[rev-vdW-DF2] CrPTe3 (No. 12): theoretical density = 5.737 g/cm³, average distance from each atom to its closest neighbor = 2.570 Å, unit cell dimension a = 6.862 Å, b-axis length = 11.73 Å, c lattice constant = 7.082 Å, conventional unit-cell parameter β = 108.9 deg